## ZnAl2SnN4 [Pm, monoclinic], bismuth on the tin site, site fraction 1/4
LDA results
total magnetization of the cell: 0.969 Bohr magnetons
largest local magnetic moment (spin contribution): 0.340 Bohr magnetons

## Ta3Mo [P4/nmm, tetragonal], (1 0 1) slab, 9.4 Å thick film
BEEF-vdW results
electronic density of states near the Fermi level (within about 0.2 eV): 0.963 states/eV per atom

## defect chalcopyrite CdAl2S4, zinc on the aluminum site (site 2 of 2), site fraction 1/10
WC results
total magnetization of the cell: 0.998 Bohr magnetons
largest local magnetic moment (spin contribution): 0.082 Bohr magnetons

## Ga2AlNP2 [Cm], neutral Al-on-P antisite (site 2 of 4), 36-atom cell, from the pure elements
r²SCAN-L results
remark: doubtful: it includes the strain energy of another functional's geometry
formation energy E_f: 1.9 eV